DFT results

[TASK] V_O complex with 2 N replacing 2 neighboring O, near the a-HfO2/a-In2O3 interface, 1.3 Å into the amorphous In2O3 from interface 1 (remark: one site in one model; the glass itself may hold the carrier; a nearby site is lower; a lower state of another sort isn't counted; the same calculation in HSE06 missed its lab check): (+4/+2) charge transition level above the a-In2O3 VBM = 0.15 eV